Simulation summary

Task: estimate the r2SCAN+rVV10 result for a shorted capacitor of polar (Pca21) Hf0.5Zr0.5O2 (001) between W(110) electrodes (8 cation planes thick, ordered alloy, bcc W strained to fit the film, abrupt single-domain model, polarization counted from cubic fluorite, with 1/2 O removed and 1/2 N added for each outermost cation at its top interface, polarized toward the top interface, at the interface that the polarization points away from) (remark: not checked against measurements).
Answer: interfacial O–W contact density (O in the film, W in the electrode) 18.9 per nm², minimum d(O–W) across the interface (film O, electrode W) 2.07 angstrom, mean contact distance d(O_film–W_electrode) 2.18 angstrom, interfacial Zr–W contact density (Zr in the film, W in the electrode) 13.9 per nm², minimum d(Zr–W) across the interface (film Zr, electrode W) 2.93 angstrom and mean contact distance d(Zr_film–W_electrode) 3.40 angstrom